Computed values

Crystal & Space group & System & Theory & Remark & Result \\
\hline
anatase TiO2 & I41/amd & vanadium (V, which isn't a vacancy) on Ti's site, charge 0, spin 1/2, about Cs symmetry, nucleus: O with 2 Ti at 1.91 to 1.97 Å and 1 V at 1.95 Å, 1.95 Å from the atom with the most spin, mean of 2 alike & DD-PBE0 on HSE06 geometries & - & ¹⁷O Fermi contact term 2.05 MHz; ¹⁷O dipolar hyperfine coupling T (A∥ = a_iso + 2T) -3.59 MHz; ¹⁷O nuclear quadrupole coupling e²Qq/h -1.77 MHz; atomic spin population (Voronoi partitioning) 0.017 electrons \\
monoclinic zirconium dioxide & No. 14 & (Al_Zr–Cl_O) defect complex, charge -1, spin 1/2, on the O site with 3 Zr at a mean 2.09 Å, about C1 symmetry, nucleus: O with 4 Zr at 2.12 to 2.30 Å, 2.12 Å from the atom with the most spin & DD-PBE0 on HSE06 geometries & - & ¹⁷O Fermi contact term 1.16 MHz; ¹⁷O dipolar hyperfine coupling T (A∥ = a_iso + 2T) -6.46 MHz; ¹⁷O nuclear quadrupole coupling e²Qq/h 0.29 MHz; atomic spin population (Voronoi partitioning) 0.073 electrons \\
zircon-type hafnium silicate & - & (P_Si–Vac_O) defect complex, charge 0, spin 1/2, about Cs symmetry, nucleus: O with 1 Si at 1.63 Å and 2 Hf at 2.13 to 2.26 Å, 5.68 Å from the atom with the most spin & r2SCAN on HSE06 geometries & this charge is never the stable one; in a test radical the isotropic part was over 25% off the all-electron value & ¹⁷O Fermi contact term -21.0 MHz; ¹⁷O dipolar hyperfine coupling T (A∥ = a_iso + 2T) -1.01 MHz \\
hexagonal La2O3 & P-3m1 & Ge on La's site, charge -2, spin 1/2, about C1 symmetry, nucleus: O with 5 La at 2.39 to 2.81 Å, 3.43 Å from the atom with the most spin & PBEsol on HSE06 geometries & this charge is never the stable one & ¹⁷O Fermi contact term -7.54 MHz; ¹⁷O dipolar hyperfine coupling T (A∥ = a_iso + 2T) -2.41 MHz; ¹⁷O nuclear quadrupole coupling e²Qq/h 1.42 MHz; atomic spin population (Voronoi partitioning) 0.024 electrons \\
HfZrO4 & Pc & W on Hf's site next to Y on Hf's site, polar orthorhombic phase, Hf and Zr in alternate (001) planes, charge -1, spin 1, about C1 symmetry, nucleus: O with 1 W at 2.06 Å, 2 Zr at 2.11 to 2.22 Å and 1 Y at 2.35 Å, 2.06 Å from the atom with the most spin & HSE06 hybrid DFT & - & ¹⁷O Fermi contact term 0.91 MHz; ¹⁷O dipolar hyperfine coupling T (A∥ = a_iso + 2T) 2.73 MHz; ¹⁷O nuclear quadrupole coupling e²Qq/h -2.65 MHz; asymmetry parameter η 0.10; atomic spin population (Voronoi partitioning) 0.063 electrons; integrated p spin density inside the atomic PAW sphere 0.017 electrons \\
alpha-aluminum oxide & No. 167 & (Zn_Al–Vac_O) defect complex, charge +2, spin 1/2, about C1 symmetry, nucleus: O with 4 Al at 1.87 to 1.96 Å, 3.77 Å from the atom with the most spin & r2SCAN on HSE06 geometries & in a test radical the isotropic part was over 25% off the all-electron value & ¹⁷O Fermi contact term -5.10 MHz; ¹⁷O dipolar hyperfine coupling T (A∥ = a_iso + 2T) -4.75 MHz \\
baddeleyite-type hafnia & - & (Lu_Hf–Y_Hf) defect complex, charge -1, spin 1/2, about C1 symmetry, nucleus: O with 3 Hf at 2.05 to 2.16 Å, 2.65 Å from the atom with the most spin & HSE06 hybrid DFT & this charge is never the stable one & ¹⁷O Fermi contact term -15.7 MHz; ¹⁷O dipolar hyperfine coupling T (A∥ = a_iso + 2T) -14.3 MHz; ¹⁷O nuclear quadrupole coupling e²Qq/h -1.57 MHz; asymmetry parameter η 0.71; atomic spin population (Voronoi partitioning) 0.083 electrons; s-orbital spin population in the atom's PAW sphere 0.003 electrons \\
low quartz (silica) & - & (Ga_Si–K_i) defect complex, charge +1, spin 1/2, about C1 symmetry, nucleus: O with 1 Si at 1.62 Å, 1 Ga at 1.81 Å and 1 K at 2.77 Å, 2.47 Å from the atom with the most spin & DD-PBE0 on HSE06 geometries & HSE06, which gave the structure, may spread the hole too far & ¹⁷O Fermi contact term -27.6 MHz; ¹⁷O dipolar hyperfine coupling T (A∥ = a_iso + 2T) -24.4 MHz; atomic spin population (Voronoi partitioning) 0.134 electrons \\
beta-gallium(III) oxide & - & (Hf_Ga–Vac_Ga) defect complex, charge 0, spin 1, on the Ga site with 4 O at a mean 1.84 Å and the Ga site with 4 O at a mean 1.84 Å, about C2h symmetry, nucleus: O with 4 Ga at 1.88 to 2.10 Å, 2.77 Å from the atom with the most spin, mean of 4 alike & PBEsol on HSE06 geometries & - & ¹⁷O Fermi contact term -0.67 MHz; ¹⁷O dipolar hyperfine coupling T (A∥ = a_iso + 2T) -3.61 MHz; ¹⁷O nuclear quadrupole coupling e²Qq/h -2.14 MHz; atomic spin population (Voronoi partitioning) 0.042 electrons \\
MgO (magnesium oxide) & - & Li_Mg, charge +1, spin 1, about Cs symmetry, nucleus: O with 6 Mg at 2.08 to 2.14 Å, 2.96 Å from the atom with the most spin, mean of 2 alike & r2SCAN on HSE06 geometries & HSE06, which gave the structure, may spread the hole too far; in a test radical the isotropic part was over 25% off the all-electron value & ¹⁷O Fermi contact term -2.25 MHz; ¹⁷O dipolar hyperfine coupling T (A∥ = a_iso + 2T) -3.31 MHz \\
rutile GeO2 & P42/mnm & As on Ge's site next to a vacancy of Ge, charge -2, spin 1/2, about C1 symmetry, nucleus: O with 3 Ge at 1.87 to 1.92 Å, 2.65 Å from the atom with the most spin & HSE06 hybrid DFT & - & ¹⁷O Fermi contact term -4.30 MHz; ¹⁷O dipolar hyperfine coupling T (A∥ = a_iso + 2T) -3.85 MHz; ¹⁷O nuclear quadrupole coupling e²Qq/h 7.63 MHz; asymmetry parameter η 0.13; atomic spin population (Voronoi partitioning) 0.018 electrons; s-orbital spin population in the atom's PAW sphere 0.001 electrons \\
cubic yttria & - & (N_O–N_O) defect complex, charge +1, spin 1/2, about C2 symmetry, nucleus: O with 4 Y at 2.23 to 2.34 Å, 4.63 Å from the atom with the most spin, mean of 4 alike & PBEsol on HSE06 geometries & - & ¹⁷O Fermi contact term -2.78 MHz; ¹⁷O dipolar hyperfine coupling T (A∥ = a_iso + 2T) -0.98 MHz; ¹⁷O nuclear quadrupole coupling e²Qq/h -0.82 MHz; atomic spin population (Voronoi partitioning) 0.006 electrons \\